Simulation summary

methylated a-SiO2 (SiOCH model) with 2.8 Si-CH3 and 1.4 OH per nm², reaction O-[C3H9Si]* + Al(iBu)3 → O-Al(iBu)2* + [C3H9Si]iBu (Al(iBu)3 = triisobutylaluminium) at a full inhibitor layer of (dimethylamino)trimethylsilane (bound by SiMe3(NMe2) + H* → SiC3H9* + C2H7N; 0.7 per nm²), 1.45 nm² slab cell, gas phase at 10 Pa
functional: transition-state theory on HSE06-D3(BJ)//r2SCAN+rVV10
remark: not checked against measurements; one patch of a glass that a learned potential made; the slab may have a lower form; with estimated vibrations
log10 of the net rate per site in s⁻¹, ignoring competing reactions (150 °C): -16.1
log10 of the net rate per site in s⁻¹, ignoring competing reactions (250 °C): -13.8
log10 of the net rate per site in s⁻¹, ignoring competing reactions (350 °C): -12.2

bare c-TaN(100) (distorted), reaction Hf(NMe2)4 → C8H23HfN4* + H* (by C-H scission, on the surface's metal atoms; Hf(NMe2)4 = tetrakis(dimethylamido)hafnium) at a full inhibitor layer of 3-hexyne (bound by hexyne → C6H9* + ½ H2; 3.2 per nm²), surface cell area 1.54 nm²
functional: r2SCAN+rVV10
remark: the ideal slab's distortion is peculiar to this cell
Bader charge of the reacting C atom at the transition state: 0.61 e
Bader charge of the reacting H atom at the transition state: -0.35 e